First-principles data

Compound; Case; Theory; Remark; Result
the reaction CH3CH2I* → C2H5* + I* on Rh(111) precovered with 1.9 (Cp) per nm²; 1.57 nm² cell; harmonic transition-state theory on rev-vdW-DF2; this method missed its lab check on clean surfaces' barriers; "log10 of the forward rate coefficient in s⁻¹ at 200 °C 9.7; log10 of the forward rate coefficient in s⁻¹ at 300 °C 10.3; log10 of the forward rate coefficient in s⁻¹ at 400 °C 10.7; base-10 logarithm of the per-site reverse rate constant in s⁻¹ at 300 °C and unit coverages -1.6"
HCOOH* dissociation to COOH* + H* on (CH3)3CN/Mo(110) with 2.9 (CH3)3CN species/nm²; supercell area of 1.75 nm²; harmonic transition-state theory on optB88-vdW//rev-vdW-DF2; the same calculation in rev-vdW-DF2 missed its lab check on clean surfaces' barriers; "log10 of the forward rate coefficient in s⁻¹ at 200 °C 12.0; log10 of the forward rate coefficient in s⁻¹ at 300 °C 12.3; log10 of the forward rate coefficient in s⁻¹ at 400 °C 12.4; base-10 logarithm of the per-site reverse rate constant in s⁻¹ at 300 °C and unit coverages 4.9"
decomposition of adsorbed SiHCH2CHCH2 to adsorbed CH2CHCH2 and adsorbed SiH on Co/Si-terminated CoSi2(110); -; harmonic transition-state theory on RPBE//rev-vdW-DF2; the surface itself rearranges; "log10 of the forward rate coefficient in s⁻¹ at 200 °C 4.3; log10 of the forward rate coefficient in s⁻¹ at 300 °C 6.2; log10 of the forward rate coefficient in s⁻¹ at 400 °C 7.5"
bond-breaking step CH3OH* → CH3* + OH* on Ru(0001) with a pre-adsorbed PhEt layer of 1.3 nm⁻²; 1.59 nm² cell, PhEt: ethylbenzene; harmonic transition-state theory on rev-vdW-DF2; "this method missed its lab check on clean surfaces' barriers; only an estimate, as no saddle converged"; "log10 of the forward rate coefficient in s⁻¹ at 200 °C 1.3; log10 of the forward rate coefficient in s⁻¹ at 300 °C 3.2; log10 of the forward rate coefficient in s⁻¹ at 400 °C 4.4; base-10 logarithm of the per-site reverse rate constant in s⁻¹ at 300 °C and unit coverages -4.6; log₁₀ of the reaction probability per gas-surface collision at 300 °C, without blocking by the layer -7.9"
cleavage of oxygen from surface-bound CH3C(O)CHC(CH2)O, with CH3CCHC(CH2)O and O both staying adsorbed, on Ni2Al3(10-11) terminated by aluminum; -; harmonic transition-state theory on optB88-vdW//rev-vdW-DF2; the same calculation in rev-vdW-DF2 missed its lab check on barriers; "log10 of the forward rate coefficient in s⁻¹ at 200 °C 9.1; log10 of the forward rate coefficient in s⁻¹ at 300 °C 9.9; log10 of the forward rate coefficient in s⁻¹ at 400 °C 10.5; base-10 logarithm of the per-site reverse rate constant in s⁻¹ at 300 °C and unit coverages 2.1"
cleavage of fluorine from surface-bound Al(CH3)F, with Al(CH3) and F both staying adsorbed, on NiAl(100) terminated by aluminum; -; harmonic transition-state theory on RPBE//rev-vdW-DF2; -; "log10 of the forward rate coefficient in s⁻¹ at 200 °C 9.5; log10 of the forward rate coefficient in s⁻¹ at 300 °C 10.1; log10 of the forward rate coefficient in s⁻¹ at 400 °C 10.5; base-10 logarithm of the per-site reverse rate constant in s⁻¹ at 300 °C and unit coverages 4.9"
reaction Ti(CH3CH(CH2)CH3)CpCl2* → TiCpCl2* + CH3CH(CH2)CH3* on Al-terminated Al3Ti(110); -; harmonic transition-state theory on r²SCAN+rVV10//rev-vdW-DF2; "the same calculation in rev-vdW-DF2 missed its lab check on barriers; an adsorbate's ring lies on the surface, and has nearly left its metal; may include the slab's own magnetism; the saddle is mainly another motion than the bond's breaking"; "log10 of the forward rate coefficient in s⁻¹ at 200 °C 6.6; log10 of the forward rate coefficient in s⁻¹ at 300 °C 7.8; log10 of the forward rate coefficient in s⁻¹ at 400 °C 8.6"
reaction Ir(MeCp)(cod)* → Ir(cyclo[CCH2CH2CHCHCH2CH2CH])(MeCp)* + H* on Ir(111) precovered with 3.7 NH per nm²; 1.61 nm² cell, cod: 1,5-cyclooctadiene; harmonic transition-state theory on RPBE//rev-vdW-DF2; "the layer has a lower arrangement that the search missed; the search may have missed a lower arrangement of the layer; may be too fast, as any rise to the separated fragments isn't counted; the reactant is unbound in this method, so this means little"; "log10 of the forward rate coefficient in s⁻¹ at 200 °C -3.4; log10 of the forward rate coefficient in s⁻¹ at 300 °C -0.6; log10 of the forward rate coefficient in s⁻¹ at 400 °C 1.4"
Al(N(CH3)2)F2* → AlF2* + N(CH3)2* over the Al/Ru-terminated RuAl (110) surface; -; harmonic transition-state theory on r²SCAN+rVV10//rev-vdW-DF2; "the same calculation in rev-vdW-DF2 missed its lab check on barriers; the slab's lower magnetic state isn't used"; "log10 of the forward rate coefficient in s⁻¹ at 200 °C 7.9; log10 of the forward rate coefficient in s⁻¹ at 300 °C 8.6; log10 of the forward rate coefficient in s⁻¹ at 400 °C 9.2; base-10 logarithm of the per-site reverse rate constant in s⁻¹ at 300 °C and unit coverages 12.4; log10 of the reactive sticking coefficient at 300 °C 0.0"
Zr(C2H5)F3_ads + H_ads → ZrF3_ads + C2H6_ads on the Al-terminated D023-ZrAl3(110) surface; -; harmonic transition-state theory on optB88-vdW//rev-vdW-DF2; "the same calculation in rev-vdW-DF2 missed its lab check on barriers; the saddle is only one stage's, and another may be higher; DFT didn't follow the whole path"; "lg(kf/s⁻¹) at 200 °C, site-normalised, unit coverages 4.5; lg(kf/s⁻¹) at 300 °C, site-normalised, unit coverages 6.1; lg(kf/s⁻¹) at 400 °C, site-normalised, unit coverages 7.2; base-10 logarithm of the per-site reverse rate constant in s⁻¹ at 300 °C and unit coverages 7.5"
SiH3CH3* → SiH2CH3* + H* on C-precovered, Si-terminated Mo3Si(110) (11.1 C/nm²); supercell area of 1.35 nm²; harmonic transition-state theory on RPBE//rev-vdW-DF2; "the surface itself rearranges; the layer rearranges into a lower form than its reference; an adsorbed state may be short-lived; it may split as it lands; the layer has a lower arrangement that the search missed; counts from the reactant's rearranged layer; may include a further rebuilding of the surface; the reactant is unbound in this method, so this means little"; "log10 of the forward rate coefficient in s⁻¹ at 200 °C 5.4; log10 of the forward rate coefficient in s⁻¹ at 300 °C 6.5; log10 of the forward rate coefficient in s⁻¹ at 400 °C 7.3"
the reaction SiBrI* → SiBr* + I* on Si-terminated C54-TiSi2(111); -; harmonic transition-state theory on RPBE//rev-vdW-DF2; no saddle, as the path falls straight to the products; "log10 of the forward rate coefficient in s⁻¹ at 200 °C 9.0; log10 of the forward rate coefficient in s⁻¹ at 300 °C 9.6; log10 of the forward rate coefficient in s⁻¹ at 400 °C 10.1; base-10 logarithm of the per-site reverse rate constant in s⁻¹ at 300 °C and unit coverages 9.1"